DFT results

Q: What does r2SCAN+rVV10 give for the Ba (110)–BeO (10−10) (wurtzite structure) interface?
A: The metal–substrate distance is 2.60 angstrom.

Q: What does r2SCAN+rVV10 give for the Ir (111)–Ti-terminated CaTiO3 (010) (orthorhombic perovskite structure) interface?
A: The metal–substrate distance is 2.08 angstrom.

Task: estimate the r2SCAN+rVV10 result for the Os (0001)–BeO (11−20) (wurtzite structure) interface.
Answer: metal–substrate distance 2.21 angstrom

Task: estimate the r2SCAN+rVV10 result for the Cu (111)–TiO2 (101) (rutile structure) interface.
Answer: metal–substrate distance 1.90 angstrom

Task: estimate the r2SCAN+rVV10 result for the V (110)–YOF (0001) (rhombohedral oxyfluoride structure) interface.
Answer: metal–substrate distance 2.21 angstrom

Q: What does r2SCAN+rVV10 give for the Au (001)–Al2O3 (0001) (corundum structure) interface?
A: The metal–substrate distance is 2.26 angstrom.

Task: estimate the r2SCAN+rVV10 result for Rh(001) on TiO2(110) (brookite structure).
Answer: metal–substrate distance 1.70 angstrom

Task: estimate the r2SCAN+rVV10 result for the Ru (0001)–MgO (001) (rock salt structure) interface.
Answer: metal–substrate distance 2.61 angstrom

Task: estimate the r2SCAN+rVV10 result for Cu(111) on PbF2(111) (fluorite structure).
Answer: metal–substrate distance 2.15 angstrom

Q: What does r2SCAN+rVV10 give for Cu(001) on Hf-ended SrHfO3(010) (orthorhombic perovskite structure)?
A: The metal–substrate distance is 1.95 angstrom.

Q: What does r2SCAN+rVV10 give for the Ta (110)–HfO2 (101) (tetragonal zirconia structure) interface?
A: The metal–substrate distance is 1.30 angstrom.

Q: What does r2SCAN+rVV10 give for the Rh (001)–Hf-terminated SrHfO3 (101) (orthorhombic perovskite structure) interface?
A: The metal–substrate distance is 2.03 angstrom.

Task: estimate the r2SCAN+rVV10 result for the In (101)–YAlO3 (100) (orthorhombic perovskite structure) interface.
Answer: metal–substrate distance 2.39 angstrom

Task: estimate the r2SCAN+rVV10 result for the Ni (111)–LaInO3 (100) (orthorhombic perovskite structure) interface.
Answer: metal–substrate distance 1.69 angstrom

Q: What does r2SCAN+rVV10 give for the In (101)–NaF (001) (rock salt structure) interface?
A: The metal–substrate distance is 2.95 angstrom.

Task: estimate the r2SCAN+rVV10 result for Cr(110) on Li2O(110) (antifluorite structure).
Answer: metal–substrate distance 2.10 angstrom

Q: What does r2SCAN+rVV10 give for Cu3Au(111) on LiTaO3(10−10) (lithium niobate structure)?
A: The metal–substrate distance is 1.94 angstrom.

Q: What does r2SCAN+rVV10 give for Mo(110) on Nb2O5(100) (B-type pentoxide structure)?
A: The metal–substrate distance is 1.39 angstrom.

Task: estimate the r2SCAN+rVV10 result for CuAu(101) on HfO2(101) (tetragonal zirconia structure).
Answer: metal–substrate distance 1.99 angstrom

Task: estimate the r2SCAN+rVV10 result for the Nb (110)–NaCl (001) (rock salt structure) interface.
Answer: metal–substrate distance 2.98 angstrom

Task: estimate the r2SCAN+rVV10 result for Ni(001) on SnO2(101) (rutile structure).
Answer: metal–substrate distance 1.37 angstrom

Q: What does r2SCAN+rVV10 give for the Ta (110)–Ti-terminated CaTiO3 (010) (orthorhombic perovskite structure) interface?
A: The metal–substrate distance is 1.19 angstrom.

Q: What does r2SCAN+rVV10 give for the Sb (0001)–MgO (110) (rock salt structure) interface?
A: The metal–substrate distance is 2.59 angstrom.

Task: estimate the r2SCAN+rVV10 result for the TiN (001)–CeO2 (111) (fluorite structure) interface.
Answer: metal–substrate distance 1.98 angstrom